First-principles data

HSE06 hybrid DFT predicts that a (010)-oriented surface of Sr6Fe(CN2)2N3 (P21212, orthorhombic) (outermost layer half a layer of N, subsurface C, N, Sr, Sr, SrN, FeN, SrN, Sr, Sr, N, C, 2 N and C, from the bulk band edges) has an electron affinity of 1.35 eV.

r2SCAN meta-GGA gives the (10-1) surface of Ca3Si2As4 (P21/c) (ending in Si over SiAs, from the bulk band edges) an electron affinity of 3.17 eV.

HSE06 hybrid DFT gives a (110)-oriented surface of BeZnSn2As4 (I-42m, tetragonal) (outermost layer half a layer of As, subsurface 2 Sn, from the bulk band edges) an electron affinity of 4.10 eV.

r2SCAN+U predicts that a (011)-oriented surface of BaMnP2O7 (P21/c, monoclinic) (outermost layer Ba, subsurface O, Mn and O, from the bulk band edges) has an electron affinity of 0.61 eV.